Calculated properties

## Y₂WCrC₃ in Cm
r2SCAN results
remark: metallic, and in good metals electrons carry most of the heat
bulk over shear modulus: 1.92
longitudinal sound speed: 5.85 km/s
transverse sound speed: 3.24 km/s
mean sound speed: 3.61 km/s
Debye temperature: 443 K
minimum lattice thermal conductivity: 1.2 W/(m K)

## Ti₄InBi in Cmmm
r2SCAN results
remark: metallic, and in good metals electrons carry most of the heat
bulk over shear modulus: 3.01
longitudinal sound speed: 4.40 km/s
transverse sound speed: 2.11 km/s
mean sound speed: 2.37 km/s
Debye temperature: 265 K
minimum lattice thermal conductivity: 0.68 W/(m K)

## barium pyroborate in P2₁/c
r2SCAN results
bulk over shear modulus: 3.07
longitudinal sound speed: 4.64 km/s
transverse sound speed: 2.21 km/s
mean sound speed: 2.49 km/s
Debye temperature: 295 K
minimum lattice thermal conductivity: 0.80 W/(m K)

## Ta₆Mo in I4/mmm
r2SCAN results
remark: metallic, and in good metals electrons carry most of the heat
bulk over shear modulus: 3.44
longitudinal sound speed: 4.29 km/s
transverse sound speed: 1.97 km/s
mean sound speed: 2.22 km/s
Debye temperature: 253 K
minimum lattice thermal conductivity: 0.68 W/(m K)

## TiCuGaGe in P4/nmm
r2SCAN results
remark: metallic, and in good metals electrons carry most of the heat
bulk over shear modulus: 1.68
longitudinal sound speed: 5.57 km/s
transverse sound speed: 3.21 km/s
mean sound speed: 3.56 km/s
Debye temperature: 433 K
minimum lattice thermal conductivity: 1.1 W/(m K)

## Sn₅PSe₄ in I4/mmm
r2SCAN+rVV10 results
remark: metallic, and in good metals electrons carry most of the heat
bulk over shear modulus: 2.15
longitudinal sound speed: 3.79 km/s
transverse sound speed: 2.03 km/s
mean sound speed: 2.27 km/s
Debye temperature: 229 K
minimum lattice thermal conductivity: 0.50 W/(m K)

## Mg4In5Ga in P4/mmm
r2SCAN results
remark: metallic, and in good metals electrons carry most of the heat
bulk over shear modulus: 2.61
longitudinal sound speed: 3.65 km/s
transverse sound speed: 1.84 km/s
mean sound speed: 2.06 km/s
Debye temperature: 217 K
minimum lattice thermal conductivity: 0.51 W/(m K)

## Y₅RhZn₄ in P4/mmm
r2SCAN results
remark: metallic, and in good metals electrons carry most of the heat
bulk over shear modulus: 2.03
longitudinal sound speed: 4.44 km/s
transverse sound speed: 2.42 km/s
mean sound speed: 2.70 km/s
Debye temperature: 287 K
minimum lattice thermal conductivity: 0.66 W/(m K)

## C28H28CdCl2N8 in P-1
r2SCAN+rVV10 results
bulk over shear modulus: 3.56
longitudinal sound speed: 3.63 km/s
transverse sound speed: 1.64 km/s
mean sound speed: 1.85 km/s
Debye temperature: 256 K
minimum lattice thermal conductivity: 0.83 W/(m K)

## Mn₃WO₆ in R3̄
r2SCAN+U results
bulk over shear modulus: 2.78
longitudinal sound speed: 5.74 km/s
transverse sound speed: 2.83 km/s
mean sound speed: 3.18 km/s
Debye temperature: 414 K
minimum lattice thermal conductivity: 1.2 W/(m K)

## HfZrCr4 in F222
r2SCAN results
remark: metallic, and in good metals electrons carry most of the heat
bulk over shear modulus: 1.13
longitudinal sound speed: 4.32 km/s
transverse sound speed: 2.75 km/s
mean sound speed: 3.02 km/s
Debye temperature: 356 K
minimum lattice thermal conductivity: 0.85 W/(m K)

## barium platinate in C2/m
r2SCAN results
bulk over shear modulus: 2.70
longitudinal sound speed: 3.91 km/s
transverse sound speed: 1.95 km/s
mean sound speed: 2.18 km/s
Debye temperature: 261 K
minimum lattice thermal conductivity: 0.70 W/(m K)